Q: What does r2SCAN+rVV10 give for P6/mmm YGa2(11-20) on Fm-3m MgO(100), fit 2 (remark: this method failed a lab check: work of separation)?
A: The work of separation per unit area is 0.663 J/m^2.